Calculated properties

HSE06 predicts that V_O with added N near the a-SiO2/a-InGaZnO4 interface (6.3 Å into the a-InGaZnO4 from interface 2) (remark: one site in one model; shallow levels aren't counted; includes a wider rearrangement of the stack; a more oxidized form may be more stable; its depth differs with its charge) has a stable charge state at the VBM of amorphous InGaZnO4 of 5 e and a stable charge q with the Fermi energy at the amorphous InGaZnO4 conduction-band edge of -1 e.